BEEF-vdW on rescaled rev-vdW-DF2 geometries predicts that Mo substituting for one Ti atom at a depth of 1.0 Å in Si-terminated C54 TiSi₂(111) (cell edges a₀ < b₀ < c₀) (remark: the same calculation in rev-vdW-DF2 missed its lab check on pure metals; the clean surface is partly reconstructed) has a substitution energy (Mo taken from solid Mo, Ti returned to solid Ti) of 0.30 eV and a segregation energy (from the like site 4.7 Å deep, negative if this site is favored) of 0.00 eV. RPBE on rescaled rev-vdW-DF2 geometries gives sulfur replacing one host atom in the outermost plane of the molybdenum (100) surface (remark: the same calculation in rev-vdW-DF2 missed its lab check on pure metals; run without spin, though it may be magnetic; metastable, as the impurity lies lower away from the site) a substitution energy (S taken from gaseous H2S minus H2, Mo returned to solid Mo) of -1.53 eV and a segregation energy (from the like site 4.6 Å deep, negative if this site is favored) of -3.72 eV.